Simulation summary

When an O self-interstitial complexed with an O self-interstitial in monoclinic HfO2 (charge +1, spin 1/2, about C1 symmetry, nucleus: O with 1 O at 1.37 Å and 3 Hf at 2.21 to 2.82 Å, part of the defect and with the most spin) is calculated with DD-PBE0 on HSE06 geometries, the isotropic ¹⁷O hyperfine coupling a is -42.7 MHz, the axial ¹⁷O hyperfine coupling b (A∥ = a + 2b) is -104 MHz and the net spin on the atom (in its Voronoi cell) is 0.560 electrons.
When F on O's site next to P on Si's site in α-quartz SiO2 (space group P3221) (charge +1, spin 1/2, about C1 symmetry, nucleus: O with 1 P at 1.54 Å and 1 Si at 1.69 Å, 1.54 Å from the atom with the most spin) is calculated with hybrid DFT (HSE06) (remark: this charge is never the stable one), the isotropic ¹⁷O hyperfine coupling a is -43.4 MHz, the axial ¹⁷O hyperfine coupling b (A∥ = a + 2b) is -20.0 MHz, the quadrupole coupling eQVzz/h of ¹⁷O is -6.80 MHz, the field-gradient asymmetry η is 0.38, the net spin on the atom (in its Voronoi cell) is 0.107 electrons and the net s spin on the atom (in its PAW sphere) is 0.005 electrons.
We ran r²SCAN on HSE06 geometries on a Se substitutional on O in GaInO4Zn (space group P2/m) (Ga and Zn ordered in rows, charge +3, spin 1/2, on the O site with 1 Ga and 3 In at a mean 2.15 Å, about C1 symmetry, nucleus: O with 1 Se at 1.84 Å, 1 Ga at 1.93 Å and 1 Zn at 2.11 Å, 1.84 Å from the atom with the most spin) (remark: this charge is never the stable one; in a test radical the isotropic part was over 25% off the all-electron value) and found that its isotropic ¹⁷O hyperfine coupling a is -6.88 MHz and its axial ¹⁷O hyperfine coupling b (A∥ = a + 2b) is -7.75 MHz.
When a La substitutional on Al in alpha-Al2O3 (space group R-3c) (charge +1, spin 1/2, about C1 symmetry, nucleus: O with 4 Al at 1.88 to 2.22 Å and 1 O at 2.08 Å, with the most spin) is calculated with r²SCAN on HSE06 geometries (remark: in a test radical the isotropic part was over 25% off the all-electron value), the isotropic ¹⁷O hyperfine coupling a is -75.8 MHz and the axial ¹⁷O hyperfine coupling b (A∥ = a + 2b) is -72.2 MHz.
We ran PBEsol on HSE06 geometries on a Sb substitutional on Zr in m-O2Zr (charge 0, spin 1/2, about C1 symmetry, nucleus: O with 3 Zr at 2.11 to 2.22 Å, 2.55 Å from the atom with the most spin) (remark: this charge is never the stable one) and found that its isotropic ¹⁷O hyperfine coupling a is -13.4 MHz, its axial ¹⁷O hyperfine coupling b (A∥ = a + 2b) is -6.24 MHz and its net spin on the atom (in its Voronoi cell) is 0.046 electrons.